First-principles data

## Cu₄Ni₂Sn₃Sb₃ (R32, No. 155), biaxially strained by +3% in the (112̄0) plane
optB88-vdW results
DOS within ~0.4 eV of EF: 0.422 states/eV per atom

## Ti₅AlMo₃Ni₃ (Cmm2, No. 35)
HISS results
DOS within ~0.4 eV of EF: 0.564 states/eV per atom

## TaVN₂ (P6̄, No. 174)
MS0 results
DOS within ~0.4 eV of EF: 0.211 states/eV per atom

## L10 IrMn (P4/mmm), +3.6% shear strain between [110] and [001]
r2SCAN meta-GGA results
DOS within ~0.4 eV of EF: 1.109 states/eV per atom
highest Γ-point phonon frequency of the simulation cell: 260.4 cm^-1
maximum spin magnetic moment on a single atom: 3.435 Bohr magnetons
ΔE vs. the undeformed cell: 8.615 meV atom⁻¹
shear stress component: 5.564 GPa

## LiSn (P2/m, No. 10)
DFT (PBEsol) results
DOS within ~0.4 eV of EF: 0.290 states/eV per atom

## GaAl₂AsN₂ (P3m1, No. 156)
mTASK results
DOS within ~0.4 eV of EF: 0.100 states/eV per atom

## Sc₃AuIn₂ (P4/mmm, No. 123)
r2SCAN meta-GGA results
DOS within ~0.4 eV of EF: 0.777 states/eV per atom

## ScCo₂In (Cmmm, No. 65)
HSE06 hybrid DFT results
DOS within ~0.4 eV of EF: 0.224 states/eV per atom

## Hf₃ScN (Cmcm, No. 63)
HSE06 hybrid DFT results
DOS within ~0.4 eV of EF: 0.502 states/eV per atom

## MgZn₂Sb₂ (C2/m, No. 12)
DFT (PBEsol) results
DOS within ~0.4 eV of EF: 0.190 states/eV per atom

## Ta3TiV2C6 (P4mm)
r2SCAN+SOC results
DOS within ~0.4 eV of EF: 0.433 states/eV per atom

## Ba₄Cu₃Au (P6̄m2, No. 187)
r2SCAN+SOC results
DOS within ~0.4 eV of EF: 0.755 states/eV per atom
energy of mixing ΔE_mix (reference states: BaCu and BaAu, both in space group P63/mmc): -21.64 meV atom⁻¹